DFT (PBEsol) run on CuBSeS in P-4, 2 + 2 superlattice finished: isotropic aggregate VS = 3.387 km s⁻¹, Debye temperature from elastic constants = 454.1 K
DFT (LDA) run on NiTe, nanosheet, two layers, parallel, Te over a deeper Te finished: work function φ = 4.81 eV
DFT (LDA) run on Zn2InGaP2O2 in #6, 1 + 1 superlattice finished: calculated band gap Eg = 0.00 eV
rev-vdW-DF2 run on LiTlBr2Cl2 in #11, 2 + 2 superlattice finished: ρ_calc = 4.668 g/cm^3, average distance from each atom to its closest neighbor = 2.589 angstrom, lattice constant a = 6.574 angstrom, unit cell dimension b = 3.970 angstrom, c lattice constant = 12.06 angstrom, lattice angle β of the conventional cell = 91.79 °